First-principles data

When a missing P atom (v(P)) in zincblende gallium phosphide (net spin 1 μB at charge +2 and 0 μB at charge +1) is calculated with DD-r²SCAN (remark: one charge is never the lowest (negative U); such values missed their lab check), the vertical emission energy for radiative electron capture at charge state +2 is 1.66 eV and the E_abs for hole photoemission to the valence band from q = +2 (vertical) is 0.70 eV.
We ran HSE06 on a missing Al atom (v(Al)) in theta-alumina (on the Al site with 4 O neighbours at a mean 1.77 Å, net spin 2 μB at charge -1 and 1 μB at charge -2, in a metastable form at charge -2) (remark: such energies were too low in their lab check) and found that its vertical emission energy for radiative electron capture at charge state -1 is 2.88 eV, its vertical excitation energy from the defect level to the CBM, initial charge state -2 is 5.54 eV, its vertical photoluminescence energy for hole capture at charge -2 is 1.04 eV and its E_abs for hole photoemission to the valence band from q = -1 (vertical) is 3.70 eV.